Within r2SCAN+rVV10, Ti3MoNi2 (P4/mmm) is found to have a density of states within about 0.2 eV of the Fermi level of 1.071 states/eV per atom.
A slab cut parallel to the (100) plane of LaRhPdP2 (slab thickness of about 8 Å, surface indexed in the ordered cell) was studied in vdW-DF3-opt2, where its density of states within about 0.2 eV of the Fermi level equals 0.607 states/eV per atom.